When an antiparallel ZrSe2 homobilayer with the stacking sequence AbC AcB (layers pressed together at 4 GPa, registry given from bottom to top, anions as capital letters) is calculated with optB86b-vdW (remark: not checked against measurements; sensitive to the choice of valence shells), the interlayer spacing d (between the facing atomic planes) is 2.712 Å.
We ran rev-vdW-DF2 on 2L MoS2 (3R, AbA/BcB) (atomic planes listed from the bottom, A/B/C for anions and a/b/c for cations) (remark: not checked against measurements; sensitive to the choice of valence shells) and found that its interlayer spacing d (between the facing atomic planes) is 3.021 Å.
We ran optB86b-vdW on a parallel bilayer of MoSe2 in AbA BcB stacking (at +4% biaxial strain, sites lettered from the bottom, anions in capitals) (remark: not checked against measurements; sensitive to the choice of valence shells) and found that its interlayer spacing d (between the facing atomic planes) is 3.087 Å.
We ran rev-vdW-DF2 on 2L WSe2 (3R, AbA/BcB) (biaxially strained by -4%, stacking written from the bottom layer up, anion sites capitalized) (remark: not checked against measurements; sensitive to the choice of valence shells) and found that its interlayer spacing d (between the facing atomic planes) is 3.248 Å.
We ran optB86b-vdW on an AcBbA BcCaB-stacked α-In2Se3 bilayer with the fourfold-coordinated sides facing inward (layers pressed together at 2 GPa, registry given from bottom to top, anions as capital letters) (remark: not checked against measurements; a layer's own planes slip at some shifts, so it may keep its form only by symmetry; sensitive to the choice of valence shells) and found that its interlayer spacing d (between the facing atomic planes) is 2.731 Å.
When a two-layer H-MoTe2 slab with parallel orientation and AbA-BcB stacking order (layers pressed together at 1 GPa, registry given from bottom to top, anions as capital letters) is calculated with DFT-LDA (remark: not checked against measurements), the interlayer spacing d (between the facing atomic planes) is 3.200 Å, the Δφ (electrostatic potential in vacuum, above minus below) is -84.8 mV, the wavenumber of the rigid-layer shear mode is 21.4 cm⁻¹, the ω_LBM (rigid layers) is 30.9 cm⁻¹, the energy difference between the two topmost valence bands at K is 105 meV and the change in average atomic-site electrostatic potential from the bottom layer to the top layer is -78.7 mV.
When an antiparallel bilayer of HfSe2 in AbC AcB stacking (under a vertical pressure of 2 GPa, sites lettered from the bottom, anions in capitals) is calculated with DFT-LDA (remark: not checked against measurements), the interlayer spacing d (between the facing atomic planes) is 2.781 Å, the Δφ (electrostatic potential in vacuum, above minus below) is 129.5 mV, the wavenumber of the rigid-layer shear mode is 16.2 cm⁻¹, the ω_LBM (rigid layers) is 40.0 cm⁻¹ and the change in average atomic-site electrostatic potential from the bottom layer to the top layer is 104.2 mV.
We ran r2SCAN+rVV10 on a bilayer of WSSe (Se-W-S from the bottom) on MoSSe (Se-Mo-S from the bottom) in AbA BcB stacking (sites lettered from the bottom, anions in capitals, strained to a common lattice) (remark: not checked against measurements) and found that its interlayer spacing d (between the facing atomic planes) is 3.213 Å, its Δφ (electrostatic potential in vacuum, above minus below) is -1393.7 mV, its wavenumber of the rigid-layer shear mode is 15.7 cm⁻¹, its ω_LBM (rigid layers) is 29.3 cm⁻¹ and its Δn_e transferred from the lower to the upper layer is -1.98 ×10¹² cm⁻².